Computed values

## NiCuAl₂ in P2/m, monoclinic, Zn_Al (next to 6 Al, 2 Cu and 4 Ni), 1-in-16 replacement
PBEsol results
unit cell dimension a: 4.279 angstrom
b lattice parameter: 2.717 angstrom
lattice constant c: 4.655 angstrom
mean distance between the dopant and its 12 nearest neighbours: 2.618 angstrom
relative variation of the volume per atom: -0.367 %

## Cd2ZnSTe2 in Cm, (010) surface, 6.6 Å film
PBE results
mean nearest-neighbour (NN) spacing: 2.513 angstrom
separation of the film's two opposite outermost atomic planes: 4.998 angstrom
shortest nearest-neighbor distance: 2.273 angstrom

## BeZnO₂ in I4̄2d, tetragonal, (110) surface, film thickness 9.1 Å
PBE results
calculated minimum vertical band gap: 2.792 eV

## cubic cesium tin iodide in Pm3̄m, cubic
HSE06+D3(BJ) results
calculated E_gap: 0.69 eV